We ran harmonic transition-state theory on RPBE//rev-vdW-DF2 on Ru(dmpd)2* → Ru(CH3C(CH2)CHC(CH2)CH2)(dmpd)* + H* on Ru(10-15) at 5.9 NH per nm² precoverage (1.69 nm² cell, dmpd: 2,4-dimethylpentadienyl) (remark: the layer rearranges into a higher form than its reference, and a lower one may exist; the search may have missed a lower arrangement of the layer; may be too fast, as any rise to the separated fragments isn't counted) and found that its log10 γ (reaction probability per gas-phase collision with the surface, no blocking by the layer, 300 °C) is -25.6.
We ran harmonic transition-state theory on r2SCAN+rVV10//rev-vdW-DF2 on the elementary step HCOOH* → COOH* + H* on I-covered Mo(110) with 5.3 preadsorbed I atoms per nm² (1.12 nm² cell) (remark: the same calculation in rev-vdW-DF2 missed its lab check on clean surfaces' barriers; the barrier may be too high, as the path starts above the reactants' lowest state; the layer rearranges into a higher form than its reference, and a lower one may exist; any barrier to entering the layer is left out) and found that its log10 γ (reaction probability per gas-phase collision with the surface, no blocking by the layer, 300 °C) is 0.0.
We ran harmonic transition-state theory on rev-vdW-DF2 on the reaction CH3OH* → CH2OH* + H* on Ir(211) precovered with 12.8 F per nm² (1.09 nm² cell) (remark: this method missed its lab check on clean surfaces' barriers; any barrier to entering the layer is left out) and found that its log10 γ (reaction probability per gas-phase collision with the surface, no blocking by the layer, 300 °C) is 0.0.
We ran harmonic transition-state theory on rev-vdW-DF2 on the surface reaction CH3OH* → CH2OH* + H* on the (111) face of rhodium at an initial methylcyclopentadienyl (MeCp) coverage of 1.9 nm⁻² (1.57 nm² cell) (remark: this method missed its lab check on clean surfaces' barriers; any barrier to entering the layer is left out) and found that its log10 γ (reaction probability per gas-phase collision with the surface, no blocking by the layer, 300 °C) is -3.4.